Calculated properties

Formula & Symmetry & Method & Ti 3d PDOS per atom integrated over occupied states & Centroid of the occupied Ti 3d PDOS (EF = 0) [eV] & Zn 3d PDOS per atom integrated over occupied states & Centroid of the occupied Zn 3d PDOS (EF = 0) [eV] & In 5s PDOS per atom integrated over occupied states & Centroid of the occupied In 5s PDOS (EF = 0) [eV] \\
\hline
Ti5ZnIn4 & P4/mmm, #123 & r²SCAN & 3.0 & -1.39 & 9.9 & -7.35 & 1.1 & -6.36 \\